Simulation summary

* wet-etch step in which aqueous F⁻ breaks the B-O bond of the B2O3 cluster model B(OH)2-OB(OH)2, 3 further explicit waters, etchant at 1 mol/L, associative path: ωB97M-V/C-PCM//B3LYP-D4 (remark: this method missed its lab check) Gibbs free energy of the reactant complex relative to the separated reactants at 25 °C 3.3 kJ mol⁻¹, G(TS1) − G(separated reactants) for B–F formation at 25 °C 30.2 kJ mol⁻¹, free energy of the adduct intermediate relative to the isolated reactants at 25 °C -3.2 kJ mol⁻¹, Gibbs free energy of TS2 (B–O bond cleavage) relative to the separated reactants at 25 °C 64.1 kJ mol⁻¹, product-complex free energy at 25 °C, referenced to the free reactants -0.2 kJ mol⁻¹
* the aqueous cleavage of the Si-Si bond of Si(OSiH3)(SiH3)(OH)-SiH3 (a cluster model of silicon with oxygen) by HF2⁻, 3 further explicit waters, etchant at 1 mol/L, associative path: PBE0-D3(BJ)/SMD//B3LYP-D4 (remark: this method missed its lab check) Gibbs free energy of the reactant complex relative to the separated reactants at 25 °C 20.4 kJ mol⁻¹, Gibbs activation energy ΔG‡ of TS1 measured from the separate reactants (2 H transfers with formation of the Si-F bond, 25 °C) 42.6 kJ mol⁻¹, ΔG(INT1, adduct) at 25 °C relative to separated reactants 39.0 kJ mol⁻¹, free energy of the second transition state (Si–Si bond breaking) with respect to the isolated reactants at 25 °C 55.8 kJ mol⁻¹, Gibbs free energy of the second intermediate (bond cleaved, new group on the central atom) relative to the separated reactants at 25 °C 42.4 kJ mol⁻¹, relative Gibbs energy of the third transition state (hydrogen transfer, 25 °C, separated reactants = 0) 43.8 kJ mol⁻¹
* aqueous etching reaction in which HF acts with H3PO4 to split the Si–N bond of Si(NH2)2(OH)-NHSiH3 (a model cluster for Si3N4), 3 further explicit waters, etchant at 1 mol/L, its parts already together, associative path: ωB97M-V/C-PCM//B3LYP-D4 (remark: this method missed its lab check) Gibbs free energy of the reactant complex relative to the separated reactants at 25 °C 24.1 kJ mol⁻¹, ΔG(INT1, adduct) at 25 °C relative to separated reactants -68.7 kJ mol⁻¹, G_rel(TS2) at 25 °C (Si–O bond making, isolated reactants = 0) -39.6 kJ mol⁻¹, relative free energy at 25 °C of the adduct formed as the second intermediate, with the sum of the isolated reactants set to zero -55.8 kJ mol⁻¹, ΔG(separated reactants → adduct IM3) at 25 °C -94.0 kJ mol⁻¹, fourth transition-state free energy with respect to infinitely separated reactants (silicon–nitrogen bond cleavage, 25 °C) -72.2 kJ mol⁻¹
* H2PO4⁻-induced splitting of Si(OSiH3)F2-OSiH3 (SiO2 model cluster) at its Si–O bond under aqueous conditions, 3 further explicit waters, etchant at 1 mol/L, associative path: r2SCAN-D4/SMD//B3LYP-D4 (remark: this method missed its lab check) Gibbs free energy of the reactant complex relative to the separated reactants at 25 °C 21.9 kJ mol⁻¹, ΔG(INT1, adduct) at 25 °C relative to separated reactants -0.7 kJ mol⁻¹, G_rel(TS2) at 25 °C (Si–O bond making, isolated reactants = 0) 29.7 kJ mol⁻¹, relative free energy at 25 °C of the adduct formed as the second intermediate, with the sum of the isolated reactants set to zero 13.6 kJ mol⁻¹, ΔG(separated reactants → adduct IM3) at 25 °C 30.4 kJ mol⁻¹, Gibbs free energy of the fourth intermediate (adduct) relative to the separated reactants at 25 °C 28.4 kJ mol⁻¹
* aqueous oxidation of the Si-Si bond of SiF2-Si on an edge of a ten-atom cage cut from silicon and capped with H, as on a (100) face (a cluster model of silicon) by peracetic acid, 3 further explicit waters, etchant at 1 mol/L, multistep oxidation: LC-ωPBE-D3(BJ)/SMD//B3LYP-D4 (remark: this method missed its lab check) Gibbs free energy of the reactant complex relative to the separated reactants at 25 °C 20.1 kJ mol⁻¹, ΔG‡(TS1) vs. separated reactants (Si–O formation + H transfer, 25 °C) 36.6 kJ mol⁻¹, free energy of the adduct intermediate relative to the isolated reactants at 25 °C 33.1 kJ mol⁻¹, Gibbs free energy change from the separate reactants to transition state 2 (Si–O bond formation, Si–Si and O–O bond rupture, H transfer) at 25 °C 68.0 kJ mol⁻¹, product-complex free energy at 25 °C, referenced to the free reactants -496.8 kJ mol⁻¹
* Ge-H bond breaking in GeH3-H (etch species: OH⁻, solvent: water), 3 further explicit waters, etchant at 1 mol/L, associative path: ωB97M-V/SMD//B3LYP-D4 (remark: this method missed its lab check) Gibbs free energy of the reactant complex relative to the separated reactants at 25 °C 29.6 kJ mol⁻¹, ΔG(INT1, adduct) at 25 °C relative to separated reactants 102.5 kJ mol⁻¹, Gibbs free energy of the second intermediate (bond cleaved, new group on the central atom) relative to the separated reactants at 25 °C 109.5 kJ mol⁻¹, relative Gibbs energy of the third transition state (hydrogen transfer, 25 °C, separated reactants = 0) 112.4 kJ mol⁻¹, product-complex free energy at 25 °C, referenced to the free reactants 16.5 kJ mol⁻¹
* HF2⁻-induced Si–N bond breaking in water at the SiF-NH vertex of a Si4(NH)6 cage that represents silicon nitride and carries H at its remaining vertices, 3 further explicit waters, etchant at 1 mol/L, associative path: LC-ωPBE-D3(BJ)/SMD//B3LYP-D4 (remark: this method missed its lab check) Gibbs free energy of the reactant complex relative to the separated reactants at 25 °C 24.1 kJ mol⁻¹, ΔG‡(TS1) vs. separated reactants (Si–F formation + H transfer, 25 °C) 35.5 kJ mol⁻¹, ΔG(INT1, adduct) at 25 °C relative to separated reactants -25.8 kJ mol⁻¹, relative free energy at 25 °C of the adduct formed as the second intermediate, with the sum of the isolated reactants set to zero -27.8 kJ mol⁻¹, Gibbs free energy of TS2 (Si–N bond cleavage) relative to the separated reactants at 25 °C -19.8 kJ mol⁻¹, product-complex free energy at 25 °C, referenced to the free reactants -97.9 kJ mol⁻¹
* aqueous cleavage of the Si-P bond of SiH2(OH)-PH2 (a cluster model of phosphorus-doped silicon) by OH⁻, 3 further explicit waters, etchant at 1 mol/L, associative path: ωB97M-V/C-PCM//B3LYP-D4 (remark: this method missed its lab check) Gibbs free energy of the reactant complex relative to the separated reactants at 25 °C -17.6 kJ mol⁻¹, G(TS1) − G(separated reactants) for Si–O formation at 25 °C 36.8 kJ mol⁻¹, ΔG(INT1, adduct) at 25 °C relative to separated reactants -7.0 kJ mol⁻¹, Gibbs free energy of TS2 (Si–P bond cleavage) relative to the separated reactants at 25 °C -6.9 kJ mol⁻¹, Gibbs free energy of the second intermediate (bond cleaved, new group on the central atom) relative to the separated reactants at 25 °C -38.0 kJ mol⁻¹, relative Gibbs energy of the third transition state (hydrogen transfer, 25 °C, separated reactants = 0) -27.2 kJ mol⁻¹
* aqueous cleavage of the Si-N bond of Si(OSi(OH)3)(OH)2-NHSiH3 (a cluster model of nitride with silica on it) by H3PO4, 3 further explicit waters, etchant at 1 mol/L, associative path: ωB97M-V/C-PCM//B3LYP-D4 (remark: this method missed its lab check) Gibbs free energy of the reactant complex relative to the separated reactants at 25 °C 13.6 kJ mol⁻¹, G(TS1) − G(separated reactants) for Si–O formation at 25 °C 27.8 kJ mol⁻¹, free energy of the adduct intermediate relative to the isolated reactants at 25 °C -6.6 kJ mol⁻¹, Gibbs free energy of TS2 (Si–N bond cleavage) relative to the separated reactants at 25 °C 1.4 kJ mol⁻¹, product-complex free energy at 25 °C, referenced to the free reactants -43.8 kJ mol⁻¹
* OH⁻-induced splitting of Ga(OH)2(H2O)-OGa(OH)2(H2O) (Ga2O3 model cluster) at its Ga–O bond under aqueous conditions, 3 further explicit waters, etchant at 1 mol/L, hydrolysis: r2SCAN-D4/SMD//B3LYP-D4 (remark: this method missed its lab check; includes the metal's uptake of water; the metal may hold too few waters; forms with a further bridge, which can be much lower, were left out) Gibbs free energy of the reactant complex relative to the separated reactants at 25 °C -60.2 kJ mol⁻¹, transition-state Gibbs energy with respect to the separated reactants (Ga–O scission, 25 °C) -34.3 kJ mol⁻¹, product-complex free energy at 25 °C, referenced to the free reactants -48.0 kJ mol⁻¹
* aqueous cleavage of the As-O bond of As(OH)2-OAs(OH)2 (a cluster model of the native oxide of a III-V compound of As) by HF2⁻, 3 further explicit waters, etchant at 1 mol/L, direct path with no adduct: LC-ωPBE-D3(BJ)/SMD//B3LYP-D4 (remark: this method missed its lab check) Gibbs free energy of the reactant complex relative to the separated reactants at 25 °C 8.2 kJ mol⁻¹, activation free energy with respect to the isolated reactants at 25 °C (As–O scission with As–F formation and H transfer) 66.5 kJ mol⁻¹, product-complex free energy at 25 °C, referenced to the free reactants 11.7 kJ mol⁻¹
* the aqueous cleavage of the Si-O bond of Si(OH)3-OSi(OH)3 (a cluster model of SiO2) by water, no further explicit waters, etchant at 1 mol/L, associative path: ωB97M-V/C-PCM//B3LYP-D4 (remark: this method missed its lab check) Gibbs free energy of the reactant complex relative to the separated reactants at 25 °C 2.3 kJ mol⁻¹, G(TS1) − G(separated reactants) for Si–O formation at 25 °C 96.9 kJ mol⁻¹, free energy of the adduct intermediate relative to the isolated reactants at 25 °C 93.2 kJ mol⁻¹, free energy of the second transition state (Si–O bond breaking and hydrogen transfer) with respect to the isolated reactants at 25 °C 138.5 kJ mol⁻¹, product-complex free energy at 25 °C, referenced to the free reactants 22.5 kJ mol⁻¹
* the aqueous cleavage of the Si-O bond of Si(CH3)3-OSi(OH)3 (a cluster model of a silylated oxide or low-k film) by NH2O⁻, 3 further explicit waters, etchant at 1 mol/L, associative path: LC-ωPBE-D3(BJ)/SMD//B3LYP-D4 (remark: this method missed its lab check) Gibbs free energy of the reactant complex relative to the separated reactants at 25 °C -24.2 kJ mol⁻¹, G(TS1) − G(separated reactants) for Si–O formation at 25 °C 72.4 kJ mol⁻¹, free energy of the adduct intermediate relative to the isolated reactants at 25 °C 49.5 kJ mol⁻¹, Gibbs free energy of TS2 (Si–O bond cleavage) relative to the separated reactants at 25 °C 66.9 kJ mol⁻¹, product-complex free energy at 25 °C, referenced to the free reactants 15.2 kJ mol⁻¹
* the aqueous cleavage of the Ge-H bond of GeH(GeH3)2-H (a cluster model of germanium) by HF2⁻, 2 further explicit waters, etchant at 1 mol/L, direct path with no adduct: LC-ωPBE-D3(BJ)/SMD//B3LYP-D4 (remark: this method missed its lab check) Gibbs free energy of the reactant complex relative to the separated reactants at 25 °C 29.2 kJ mol⁻¹, Gibbs energy of activation Δ‡G from separated reactants (germanium–fluorine bond formation, germanium–hydrogen bond cleavage and hydrogen transfer, T = 25 °C) 138.4 kJ mol⁻¹, product-complex free energy at 25 °C, referenced to the free reactants 26.0 kJ mol⁻¹
* aqueous Ga-N bond-breaking reaction between H3PO4 and the [Ga(OH)3-NH2]⁻ cluster model of GaN in caustic solution, 3 further explicit waters, etchant at 1 mol/L, a path on which the metal first binds the new group: LC-ωPBE-D3(BJ)/SMD//B3LYP-D4 (remark: this method missed its lab check; includes the metal's uptake of water; the metal may hold too few waters) Gibbs free energy of the reactant complex relative to the separated reactants at 25 °C -88.5 kJ mol⁻¹, G(TS1) − G(separated reactants) for Ga–O formation at 25 °C -75.9 kJ mol⁻¹, intermediate free energy referenced to the free reactants (bond not yet broken, entering group other than water bonded to the metal, 25 °C) -104.4 kJ mol⁻¹, Gibbs free energy of TS2 (Ga–N bond cleavage) relative to the separated reactants at 25 °C -65.4 kJ mol⁻¹, product-complex free energy at 25 °C, referenced to the free reactants -101.1 kJ mol⁻¹
* aqueous cleavage of the Si-O bond of Si(OH)-O at a bridgehead of the cage Si(OSiH2O)3SiH (a cluster model of SiO2) by OH⁻, 3 further explicit waters, etchant at 1 mol/L, associative path: ωB97M-V/C-PCM//B3LYP-D4 (remark: this method missed its lab check) Gibbs free energy of the reactant complex relative to the separated reactants at 25 °C -18.5 kJ mol⁻¹, Gibbs activation energy ΔG‡ of TS1 measured from the separate reactants (2 H transfers with formation of the Si-O bond, 25 °C) 39.1 kJ mol⁻¹, free energy of the adduct intermediate relative to the isolated reactants at 25 °C -1.1 kJ mol⁻¹, Gibbs free energy of TS2 (Si–O bond cleavage) relative to the separated reactants at 25 °C 13.8 kJ mol⁻¹, product-complex free energy at 25 °C, referenced to the free reactants -28.7 kJ mol⁻¹
* wet-etch step in which aqueous H3PO4 breaks the Si-N bond of SiH(NH2)2-NHSiH3 (a cluster representing high-hydrogen-content nitride or polysilazane), 3 further explicit waters, etchant at 1 mol/L, associative path: r2SCAN-D4/SMD//B3LYP-D4 (remark: this method missed its lab check) Gibbs free energy of the reactant complex relative to the separated reactants at 25 °C -7.1 kJ mol⁻¹, G(TS1) − G(separated reactants) for Si–O formation at 25 °C -1.6 kJ mol⁻¹, ΔG(INT1, adduct) at 25 °C relative to separated reactants -39.3 kJ mol⁻¹, Gibbs free energy change from the isolated reactants to the second transition state (involving 2 H transfers) at 25 °C -34.2 kJ mol⁻¹, relative free energy at 25 °C of the adduct formed as the second intermediate, with the sum of the isolated reactants set to zero -72.4 kJ mol⁻¹, ΔG‡ of TS3 for Si–O formation with H transfer at 25 °C, measured from the separated reactants -50.0 kJ mol⁻¹
* the aqueous oxidation of the Si-Si bond of SiH(GeH3)2-SiH3 (a cluster model of SiGe) by H2O2, 3 further explicit waters, etchant at 1 mol/L, one-step oxidation: ωB97M-V/SMD//B3LYP-D4 (remark: this method missed its lab check) Gibbs free energy of the reactant complex relative to the separated reactants at 25 °C 29.4 kJ mol⁻¹, Gibbs energy of the transition state relative to the separated reactants (2 Si-O bonds form, Si-Si breaks, O-O breaks and 4 H transfers, 25 °C) 133.8 kJ/mol, product-complex free energy at 25 °C, referenced to the free reactants -456.2 kJ mol⁻¹
* SiON wet-etch step in which HF and H3O⁺ jointly cleave the Si-O bond of the model cluster Si(NHSiH3)(OSiH3)(OH)-OSiH3 in water, 3 further explicit waters, etchant at 1 mol/L, its parts already together, associative path: r2SCAN-D4/SMD//B3LYP-D4 (remark: this method missed its lab check) Gibbs free energy of the reactant complex relative to the separated reactants at 25 °C 18.7 kJ mol⁻¹, ΔG‡(TS1) vs. separated reactants (Si–F formation + H transfer, 25 °C) 31.8 kJ mol⁻¹, free energy of the adduct intermediate relative to the isolated reactants at 25 °C -6.0 kJ mol⁻¹, free energy of the second transition state (Si–O bond breaking and hydrogen transfer) with respect to the isolated reactants at 25 °C 41.3 kJ mol⁻¹, product-complex free energy at 25 °C, referenced to the free reactants 16.3 kJ mol⁻¹
* SiGe etching by aqueous HF2⁻ plus NH4⁺ (cluster Si(GeH3)(OH)2-GeH3, Si-Ge bond broken), 3 further explicit waters, etchant at 1 mol/L, its parts already together, associative path: LC-ωPBE-D3(BJ)/SMD//B3LYP-D4 (remark: this method missed its lab check) Gibbs free energy of the reactant complex relative to the separated reactants at 25 °C 14.6 kJ mol⁻¹, G(TS1) − G(separated reactants) for Si–F formation at 25 °C 44.2 kJ mol⁻¹, ΔG(INT1, adduct) at 25 °C relative to separated reactants 37.5 kJ mol⁻¹, Gibbs free energy of TS2 (Si–Ge bond cleavage) relative to the separated reactants at 25 °C 60.9 kJ mol⁻¹, Gibbs free energy of the second intermediate (bond cleaved, new group on the central atom) relative to the separated reactants at 25 °C 49.4 kJ mol⁻¹, ΔG‡ of TS3 (step with 3 H transfers) with respect to the separated reactants at 25 °C 43.7 kJ mol⁻¹
* aqueous-phase H3PO4 attack cleaving the B–O linkage of a BF2-OSi(OH)3 cluster representing borosilicate glass, 3 further explicit waters, etchant at 1 mol/L, associative path: r2SCAN-D4/SMD//B3LYP-D4 (remark: this method missed its lab check) Gibbs free energy of the reactant complex relative to the separated reactants at 25 °C 0.8 kJ mol⁻¹, ΔG(INT1, adduct) at 25 °C relative to separated reactants -40.4 kJ mol⁻¹, relative free energy at 25 °C of the adduct formed as the second intermediate, with the sum of the isolated reactants set to zero -22.8 kJ mol⁻¹, product-complex free energy at 25 °C, referenced to the free reactants -31.9 kJ mol⁻¹
* the aqueous cleavage of the Al-O bond of Al(OH)2(H2O)-OSi(OH)3 (a cluster model of a silicate of Al) by oxalic acid, 3 further explicit waters, etchant at 1 mol/L, a path on which the metal first binds the new group: ωB97M-V/C-PCM//B3LYP-D4 (remark: this method missed its lab check; includes the metal's uptake of water; the metal may hold too few waters; forms with a further bridge, which can be much lower, were left out) Gibbs free energy of the reactant complex relative to the separated reactants at 25 °C -14.4 kJ mol⁻¹, G(TS1) − G(separated reactants) for Al–O formation at 25 °C 7.8 kJ mol⁻¹, Gibbs energy change at 25 °C from the separated reactants to the first intermediate (bond uncleaved, metal bearing a new group other than water) -41.0 kJ mol⁻¹, G_rel(TS2) at 25 °C (Al–O bond making, isolated reactants = 0) -11.3 kJ mol⁻¹, relative Gibbs energy ΔG of INT2 (bond uncleaved, incoming non-water group bound to the metal, 25 °C, separated reactants as zero) -98.0 kJ mol⁻¹, relative Gibbs energy of the third transition state (hydrogen transfer, 25 °C, separated reactants = 0) -45.2 kJ mol⁻¹
* OH⁻-induced Si-Si cleavage of Si(OSiH3)3-SiH3 in water (a cluster model of the Si side of the Si/native oxide interface), 3 further explicit waters, etchant at 1 mol/L, associative path: PBE0-D3(BJ)/SMD//B3LYP-D4 (remark: this method missed its lab check) Gibbs free energy of the reactant complex relative to the separated reactants at 25 °C 45.0 kJ mol⁻¹, ΔG‡(TS1) vs. separated reactants (Si–O formation + H transfer, 25 °C) 47.1 kJ mol⁻¹, ΔG(INT1, adduct) at 25 °C relative to separated reactants 10.9 kJ mol⁻¹, free energy of the second transition state (Si–Si bond breaking) with respect to the isolated reactants at 25 °C 37.0 kJ mol⁻¹, Gibbs free energy of the second intermediate (bond cleaved, new group on the central atom) relative to the separated reactants at 25 °C -6.6 kJ mol⁻¹, product-complex free energy at 25 °C, referenced to the free reactants -109.7 kJ mol⁻¹
* aqueous cleavage of the Si-C bond of Si(OH)3-CH2NH2 (a cluster model of a low-k film, as made or after a plasma) by F⁻, 3 further explicit waters, etchant at 1 mol/L, associative path: DLPNO-CCSD(T)/CBS//B3LYP-D4 plus ωB97M-V/SMD solvation (remark: this method missed its lab check) Gibbs free energy of the reactant complex relative to the separated reactants at 25 °C 17.9 kJ mol⁻¹, G(TS1) − G(separated reactants) for Si–F formation at 25 °C 73.4 kJ mol⁻¹, free energy of the adduct intermediate relative to the isolated reactants at 25 °C 54.6 kJ mol⁻¹, ΔG_TS2 relative to the free reactants (Si-C breaking with H transfer, T = 25 °C) 113.4 kJ mol⁻¹, product-complex free energy at 25 °C, referenced to the free reactants -85.2 kJ mol⁻¹